Computed values

## pristine (111) facet of Cu, ordered monolayer of the thiol C10H5F17S (R-SH → RS* + ½ H2, R = 1H,1H,2H,2H-perfluorodecyl), Γ = 3.04 molecules nm⁻², 1/cell
rev-vdW-DF2 results
remark: this kind of calculation missed its lab check; without the metal adatoms that real thiolates bind
molecular layer thickness, taken as the vertical distance from the uncoated surface's top atom to the layer's top atom, H not counted: 12.1 Å